Calculated properties

monoclinic SrSn2I6 (space group C2/m); r2SCAN+rVV10; elastic constant (C11): 20.7 GPa; elastic constant (C12): 9.8 GPa; elastic constant (C13): 10.4 GPa; elastic constant (C22): 26.8 GPa; elastic constant (C23): 9.1 GPa; elastic constant (C33): 21.6 GPa
hexagonal Y3Sc2Sn3 (space group P6_3/mcm); r2SCAN; mean Bader basin volume (Y): 19.8 Å³; mean Bader basin volume (Sc): 13.6 Å³; mean Bader basin volume (Sn): 40.0 Å³
orthorhombic NaAgGeBr4 (space group Imma); r2SCAN+rVV10 shifted to the HSE06 gap; refractive index at long wavelengths: 2.11; electronic permittivity: 4.45; refractive index at 589 nm: 2.22; birefringence at long wavelengths: 0.045; birefringence at 589 nm: 0.048; Abbe number: 13
tetragonal Rh2NbAl (space group P4/mmm); r2SCAN; volume: 14.4 Å³/atom
orthorhombic Sr3Pd3In (space group Cmcm); r2SCAN; shear modulus: 19.5 GPa; Young's modulus: 51.7 GPa; Poisson ratio: 0.32; density: 6.25 g/cm³; hydrostatic bulk modulus: 48.2 GPa; universal anisotropy index: 0.19
orthorhombic EuAlH5 (space group P2_12_12_1); r2SCAN; nearest neighbours (Al–H): 1.68 Å; nearest neighbours (Eu–H): 2.41 Å
LiBiW2O8 (space group P2/c); r2SCAN; mean electron effective mass: 1.90 m_e
Pa2Pt4BeSi3 (space group P-4m2); r2SCAN; absorption of a small sphere in water (400 to 700 nm): 18 μm²/μm³; absorption of a small sphere in water (700 to 1350 nm): 4.4 μm²/μm³